{"formula": "a 4-atom Nb cluster on a free monolayer of MoS2, with one top S in 16 missing", "case": "lowest form found, unreacted with the surface", "xc": "PBEsol", "remark": "the same calculation in r2SCAN+rVV10 missed its lab check; rests on an intact structure that is metastable against reacting with the surface; the program warned about an electronic state; the flat form isn't level", "binding energy per atom relative to free atoms (positive = bound) [eV]": 5.88}
{"formula": "Sn_4 supported on Si(100)(2×1)-H, two H per dimer (one on each dimer atom)", "case": "minimum-energy configuration found, non-reacted with the surface", "xc": "rev-vdW-DF2", "remark": "the same calculation in r2SCAN+rVV10 missed its lab check; rests on an intact structure that is metastable against reacting with the surface; the program warned about an electronic state", "binding energy per atom relative to free atoms (positive = bound) [eV]": 2.44}